At the GGA-PBE level, Ni4GeSi3 (space group R3, rhombohedral) (biaxially strained by -1.5% in the (10-10) plane) shows a unit-cell parameter c of 7.895 angstrom, a ρ of 6.874 g/cm3, a mean nearest-neighbour (NN) spacing of 2.376 angstrom, a shortest bond length from Ni to its first coordination sphere of 2.350 angstrom, a maximum distance from Ni to its first-shell neighbors of 2.913 angstrom and an out-of-plane strain normal to (10-10) of 1.758 %.

At the HSE06 level, ScAlN2 (space group P3m1) shows a computed direct gap Eg,dir of 4.525 eV.

At the GGA-PBEsol level, the iridium nickel silicide IrNiSi (space group F-43m, cubic) (with the lattice vectors of CoNiSi) shows a computed band gap of 0.00 eV.

According to BLYP, the strontium titanium nickel antimonide SrTiNi2Sb2 (space group R3m, rhombohedral) has a computed band gap of 0.00 eV.

According to rev-vdW-DF2, Janus SnSSe (space group P3m1) has an E_f of -0.41 eV/atom.

According to PBE+D3(BJ), 2H-WSe2 (space group P6_3/mmc, hexagonal) (ε = +3% along [11-20], all other strain components zero) has a mean nearest-neighbour (NN) spacing of 2.533 angstrom, a shortest bond length from Se to its first coordination sphere of 2.533 angstrom and a maximum distance from Se to its first-shell neighbors of 2.552 angstrom.

According to HSEsol, the barium titanium tin oxide Ba2TiSnO6 (space group P4/mmm, tetragonal) has a computed band gap of 3.17 eV.

At the CHGNet 0.3.0+D3(BJ) (machine-learned potential) level, KMgNiO6I (space group P312, trigonal) (biaxially strained by +1.2% in the (0001) plane) shows a V/N of 15.3 Å³/atom.